oxygen on the Pt(111)-supported Ru monolayer following 3 L O₂ exposure at 350 K; kinetic Monte Carlo on the mean of r2SCAN and BEEF-vdW; O adatom coverage: 0.29 ML
oxygen on the W(110)-supported Mo monolayer following 3 L O₂ exposure at 300 K; kinetic Monte Carlo on r2SCAN (VASP); O adatom coverage: 0.09 ML
oxygen on the Re(0001)-supported Ru monolayer following 1.5 L O₂ exposure at 200 K; kinetic Monte Carlo on the mean of r2SCAN and BEEF-vdW (remark: a saddle wasn't confirmed); O adatom coverage: 0.37 ML
oxygen on the Pt(111)-supported Rh monolayer following 30 L O₂ exposure at 200 K; kinetic Monte Carlo on r2SCAN (VASP); O adatom coverage: 0.57 ML